Simulation summary

Task: estimate the r²SCAN result for Zr8Pd3Ag (P4/mmm).
Answer: spectral extent of optical hyperbolicity 0.00 eV and absorptive part ε$_2$ of the interband dielectric function averaged from 800 to 2500 nm 38

Task: estimate the r²SCAN result for tetragonal Pd$_2$CaAsP (I4/mmm).
Answer: spectral extent of optical hyperbolicity 0.00 eV and absorptive part ε$_2$ of the interband dielectric function averaged from 800 to 2500 nm 39

Task: estimate the r²SCAN result for orthorhombic ordered YIn$_{1.5}$Ga$_{1.5}$ (Pmmm).
Answer: spectral extent of optical hyperbolicity 0.00 eV and absorptive part ε$_2$ of the interband dielectric function averaged from 800 to 2500 nm 36

Q: What does r2SCAN+rVV10 give for Y8GaTe4Se3 (R-3m)?
A: The spectral extent of optical hyperbolicity is 0.26 eV and the absorptive part ε$_2$ of the interband dielectric function averaged from 800 to 2500 nm is 15.

Q: What does r²SCAN give for tetragonal Pt$_2$ErSi$_2$ (I4/mmm)?
A: The spectral extent of optical hyperbolicity is 0.00 eV and the absorptive part ε$_2$ of the interband dielectric function averaged from 800 to 2500 nm is 30.

Q: What does r²SCAN give for monoclinic Pd$_4$Y$_3$La (Pm)?
A: The spectral extent of optical hyperbolicity is 0.00 eV and the absorptive part ε$_2$ of the interband dielectric function averaged from 800 to 2500 nm is 35.

Task: estimate the r²SCAN result for orthorhombic WNb$_{14}$Zr (Cmmm).
Answer: spectral extent of optical hyperbolicity 0.00 eV and absorptive part ε$_2$ of the interband dielectric function averaged from 800 to 2500 nm 18

Task: estimate the r²SCAN result for tetragonal PdLaAsO (P4/nmm).
Answer: spectral extent of optical hyperbolicity 1.30 eV and absorptive part ε$_2$ of the interband dielectric function averaged from 800 to 2500 nm 4.6